DFT results

r2SCAN+rVV10 shifted to the HSE06 gap predicts that TaRhS₄ in Pmn2₁ has a calculated optical absorption onset relative to E_g of 0.06 eV, a direct absorption edge (α = 10 μm⁻¹) of 1.52 eV, a direct optical absorption coefficient α at λ = 589 nm of 8.3 per μm and an ideal solar cell efficiency η (thickness L = 0.5 μm, direct absorption) of 29.8 %.
DFT (r2SCAN) predicts that HfV₂Mn₃ in P4/mmm has a μ_0M of 0.42 T and a spin polarisation at the Fermi level of 18 %.